- In3AlO6 in R3: MACE-MPA-0 (machine-learned potential) VRH shear modulus G 75.53 GPa, VRH-averaged elastic modulus E 196.6 GPa, elastic tensor component C11 295.7 GPa, elastic tensor component C12 138.7 GPa, elastic tensor component C13 100.5 GPa, elastic tensor component C33 234.3 GPa